Computed values

bare W(110), MoOCl4 adsorbed on a full inhibitor layer of butanethiol (bound by BuSH → C4H9S* + ½ H2; 6.1 per nm²), less one molecule per cell,, 1.48 nm² cell, gas at 10 Pa
functional: transition-state theory on optB88-vdW//r2SCAN+rVV10
remark: not checked against measurements; the reference layer relaxed to a lower form; with estimated vibrations
base-10 logarithm of the equilibrium fractional coverage of the intact adsorbate at 400 °C, without reactions: 0.0